First-principles data

When CoRb2O3 in No. 64 is calculated with r²SCAN+U shifted to the HSE06 gap, the a-axis refractive index at 589 nm is 1.99, the refractive index at 589 nm for light polarized along b is 2.01 and the real part of the refractive index for E ∥ c at 589 nm is 2.04.

We ran r²SCAN shifted to the HSE06 gap on PtLi2Cl4 in No. 123 and found that its RI at 589 nm (polarization ⊥ c) is 1.97 and its real part of the refractive index for E ∥ c at 589 nm is 1.81.

We ran r²SCAN+U shifted to the HSE06 gap on Na3LiMo2O6 in P-1 and found that its n (λ = 589 nm, E at 43° to c) is 1.97, its n (λ = 589 nm, E at 53° to c) is 2.22 and its refractive index at 589 nm in a direction 30° from the a axis is 2.37.

When C21H16O in P-1 is calculated with r²SCAN+rVV10 shifted to the HSE06 gap, the index of refraction at 26° to the b-axis for a wavelength of 589 nm is 1.65, the n (λ = 589 nm, E at 7° to c) is 2.02 and the refractive index at 589 nm in a direction 32° from the a axis is 2.22.